Calculated properties

* Al$_{8}$SbAs$_{7}$ (No. 216), iron at an interstitial site, chemically ordered alloy: DD-RSH-CAM distance from the Fe atom to its nearest neighbour, As (charge +2) 2.51 Å, distance from the Fe atom to its nearest neighbour, Al (charge +1) 2.61 Å